atomic Si adsorbed on Ru(0001) precovered with 12.6 Si per nm², 1.59 nm² cell
functional: rev-vdW-DF2
remark: the layer has a lower arrangement that the search missed; the search may have missed a lower arrangement of the layer
q_Bader(ads): 0.17 e
adsorbate-induced work function change: -0.07 eV
highest harmonic wavenumber of the adsorbate: 305 cm-1